Simulation summary

According to r2SCAN on r2SCAN+rVV10 geometries, intact adsorbed AsH3 on bare monoclinic-phase HfO2 (001) substrate (coverage 0.95 per nm²) (remark: the surface is metastable, as it has a lower form) has an adsorbate-induced vacuum level shift relative to the adsorbate-free surface of -0.62 eV.